amorphous mixed oxide of indium, gallium and zinc in the atomic proportions 2:1:2, O atom (bonded to 2 In and 2 Zn at 2.07 to 2.10 Å), undefected host, quenched structure no. 2
functional: LAK on r2SCAN geometries
remark: such values missed their lab check; a learned potential made the glass
¹⁷O quadrupole coupling constant (C_Q): -1.67 MHz

neutral Mn atom interacting with a second neutral Mn atom in vacuum, lowest-energy spin-unrestricted solution found
functional: scalar-relativistic MP2
remark: unlike r2SCAN's
net number of unpaired spins at a separation of 1.6 Å: 2
net number of unpaired spins at a separation of 2.2 Å: 0.00

Si dangling bond (backed by three C) with added NH2 near the interface of SiO2 on the polar faces of 4H-SiC, 4H-SiC(0001) Si-face/SiO2, interface no. 1, 0.8 Å on the semiconductor side
functional: r²SCAN
remark: one site in one model; the site was built around H, so may be tight; a lower structure may be missing; the passivant also bonds to other atoms; not checked against measurements
passivation reaction energy (negative if exothermic) exchanging atoms with N2 molecules and H2 molecules (Fermi level at mid-gap of 4H-SiC): -2.01 eV
passivation reaction energy (negative if exothermic) from NH3, releasing 1/2 H2 (Fermi level at mid-gap of 4H-SiC): -1.02 eV

polar orthorhombic (Pca21) Hf0.25Zr0.75O2 with uncompensated vacancies on 4.69% of the O sites, stress-free, one quasi-random Zr24Hf8O61 cell, single domain, axis 1 the long one and 3 along the polarization as counted from fluorite
functional: GGA-PBEsol
remark: not checked against measurements
33 component of the piezoelectric stress tensor e: -2.03 C m⁻²
31 component of the piezoelectric stress tensor e: -1.29 C m⁻²
32 component of the piezoelectric stress tensor e: -1.59 C m⁻²
15 component of the piezoelectric stress tensor e: -0.21 C m⁻²
24 component of the piezoelectric stress tensor e: 0.73 C m⁻²

adsorbate-free Cu(100) surface, ordered monolayer of the carboxylic acid C5H10O2 (R-COOH → RCOO* + ½ H2, R = butyl), 5.26 molecules/nm², 2 per cell
functional: rev-vdW-DF2
remark: this kind of calculation missed its lab check; such tilts were far too large
tail tilt ⟨θ⟩ from the surface normal: 40 deg

ZnGaInO4 (P2/m), (F_i–Al_Ga) defect complex, Ga and Zn ordered in rows, charge +2, spin 3/2, about C1 symmetry, nucleus: Al with 5 O at 1.82 to 1.96 Å and 1 F at 1.84 Å, part of the defect, 1.96 Å from the atom with the most spin
functional: HSE
remark: the isotropic part lacks core polarization
principal ²⁷Al hyperfine coupling of smallest magnitude: -8.47 MHz
intermediate-magnitude principal value of the ²⁷Al hyperfine tensor: -10.1 MHz
principal ²⁷Al hyperfine coupling of largest magnitude: -10.7 MHz

alpha-Si3N4 (P31c), Al on Si's site, on the 6c site with 4 N neighbours at a mean 1.73 Å
functional: DD-RSH-CAM
remark: a lower state may be missing; this method missed its lab check on levels
no-phonon line energy for electron trapping by the defect in charge state 0: 5.85 eV
Franck-Condon shift dFC for capture of an electron by a center of charge 0: 1.00 eV
average phonon energy ⟨ħω⟩ for electron trapping at a defect of charge 0: 90 meV
lower bound to the Huang-Rhys S factor for electron capture at a centre in charge state 0: 11.1
classical electron capture barrier for charge state 0: 5.86 eV
photoluminescence peak energy for radiative recombination of a conduction-band electron with the defect in charge state 0: 4.85 eV

Si (Fd-3m), in uniaxial strain normal to (111), lateral lattice held
functional: RPBE
true stress at 18% elongation: 18.0 GPa
true stress at 21% elongation: 17.4 GPa

gaseous Nb(NtBu)F, name: (tert-butylimido)fluoroniobium
functional: ωB97M-V//ωB97X-D3(BJ)
ground-state multiplicity: 3

SiH2I2(ads) → SiHI2(ads) + H(ads) on Si-terminated NiSi2(111)
functional: harmonic transition-state theory on RPBE//rev-vdW-DF2
300 °C reverse rate constant per site at unit coverages, log10(k/s⁻¹): 0.6
log₁₀ of the surface reaction probability per collision from the gas phase at 300 °C: -12.2

In-Ga-O in the amorphous phase (In:Ga at. ratio 3:1), In atom (with a share of the trapped electrons; neighbours O at 2.10, 2.24, 2.28, 2.31 and 2.35 Å; nearest metal Ga at 2.83 Å; 1.9 Å from the defect) at an O vacancy (charge 0; the missing O was bonded to 2 In and 2 Ga; nearest metals Ga at 1.8 Å, In at 1.9 Å, Ga at 2.2 Å, In at 2.7 Å and Ga at 3.3 Å)
functional: r²SCAN
remark: a learned potential made the glass; it may ionize in a larger cell
number of s electrons gained within the atom's sphere on introducing the defect: 0.09

gaseous WI5, name: tungsten pentaiodide
functional: binary-encounter-Bethe (BEB) theory on Hartree-Fock orbitals with an ωB97M-V threshold
remark: not checked against measurements; its ionization threshold is unsure; Hartree-Fock's electronic state may differ from DFT's
kiz (Maxwellian, Te = 2 eV): 1.6e-15 m³/s
kiz (Maxwellian, Te = 3 eV): 1.1e-14 m³/s
kiz (Maxwellian, Te = 5 eV): 6.1e-14 m³/s
kiz (Maxwellian, Te = 10 eV): 2.6e-13 m³/s

polar Pca2₁ ZrO2 containing Gd on 6.25% of cation sites together with compensating O-site vacancies on 1.56% of O sites, uniform switching with polar-spacer interchange, (111) film, ε_biax = +2%, one quasirandom Zr30Gd2O63 cell
functional: LDA
remark: not checked against measurements
ferroelectric switching barrier: 5.1 meV per formula unit
energy difference between the reversed and initial states at fixed dopant positions: -1.9 meV per formula unit
switched charge density along c divided by two (Ps): 42.1 μC/cm²

HfO2 (Pca21), Al on Hf's site next to a vacancy of O, in its lowest form at each charge
functional: DD-r2SCAN
remark: not checked against measurements
lowest diagonal component of the elastic dipole tensor in its principal axes, for charge state -1 and a Fermi level at the valence band edge (positive if it swells the crystal): -15.1 eV
median eigenvalue of Pij for q = -1 and EF = Ev (positive = lattice expansion): -11.5 eV
maximum principal elastic dipole, charge -1, EF − E_VBM = 0 (positive for expansion): 0.0 eV

GaN (hexagonal, P63mc) with 6.25% O occupancy on the N site (2.7×10²¹ cm⁻³), without spin-orbit coupling, periodic arrangement of neutral dopant atoms, undoped bulk r2SCAN cell dimensions
functional: HSE06 on r2SCAN geometries
remark: not checked against measurements
folding-corrected band slope dE/dk at the Fermi surface relative to the undoped band's: 1.1
unfolded spectral weight at the Fermi level: 78 %
projection of the band onto O atoms at the Fermi surface: 9.7 %
projection of the pristine host band onto the atom the dopant replaces, at the Fermi surface: 4.1 %

CCC(C)CCHCO/Ru(10-11) adsorption system
functional: rev-vdW-DF2
remark: this method missed its lab check
formation energy referenced to gas-phase CH4, H2O and H2: 8.40 eV